First-principles data

| crystal | symmetry | case | method | remark | result |
|---|---|---|---|---|---|
| Sc4Ir3 | R-3m | - | GGA-PBEsol | - | softest optical mode frequency at q = 0 (negative if unstable) 85.95 cm-1 |
| Au3In3Sb | R-3 | (10-11) surface, 13.2 Å film | HSEsol | doubtful: it includes the strain energy of another functional's geometry | E_surf 0.6 J/m² |
| Ga2AlN3 | Cc, No. 9 | manganese atom occupying an aluminum lattice site (Mn_Al), 1 out of 6 | SevenNet-l3i5 (machine-learned potential) | - | substitution energy 3.5 eV |
| HfZr5N6 | P-6m2, No. 187 | neutral hafnium vacancy (V_Hf), 48-atom host supercell, chemical potentials taken from the elemental phases | r2SCAN meta-GGA | doubtful | defect formation enthalpy ΔHf 4.1 eV |
| LaCoPdP2 | - | (110) film, about 8 Å thick ({100} on the underlying tetragonal axes), with Ru for the outermost Co | GGA-PBEsol | - | average nearest-neighbour interatomic distance 2.462 Å; separation of the outermost nuclei along the surface normal 6.381 Å; separation between a replacement atom and the closest atom in the rest of the thin film 2.336 Å |
| Sc3PdNi2(101) surface | P4/mmm, No. 123 | 12.0 Å thick film | r²SCAN+rVV10 | - | density of states N(E) averaged over approximately EF ± 0.2 eV 0.696 states/eV per atom |
| KBiSeTe | R3m, No. 160 | - | r2SCAN meta-GGA | - | unit-cell parameter a 4.421 Å; lattice parameter c 23.95 Å |
| Y6In2N | Fm-3m | (111) surface, 22.1 Å film | r²SCAN+D3(BJ)-ATM | - | workfunction 3.6 eV |